Computed values

1. bare Pt(111) versus methylated amorphous SiO2 (a model of SiOCH), with 2.8 Si-CH3 and 1.4 OH per nm², initial uptake of tricarbonyl(trimethylenemethane)ruthenium after the inhibitor bis(dimethylamino)dimethylsilane (100 Pa; a layer with a one-molecule gap in each cell wherever it stays, which leaves SiOCH with none), precursor at 10 Pa: transition-state theory on optB88-vdW//r2SCAN+rVV10 (no better than guessing on published processes) (remark: r2SCAN+rVV10 missed its lab check on sticking probabilities; first steps on ideal surfaces, not a film's selectivity; one patch of a glass that a learned potential made; the limits are for a further step that takes 1 s or no time; the slab may have a lower form; this approach missed its lab check on selectivity; uptake on Pt(111) may be too high; uptake on SiOCH may be too low) lower limit of log10 of the uptake-rate ratio Pt(111)/SiOCH at 250 °C 7.5, lower limit of log10 of the uptake-rate ratio Pt(111)/SiOCH at 350 °C 7.0, upper bound of log_10(r_Pt(111)/r_SiOCH), r = uptake rate, at 250 °C 9.1, upper bound of log_10(r_Pt(111)/r_SiOCH), r = uptake rate, at 350 °C 10.5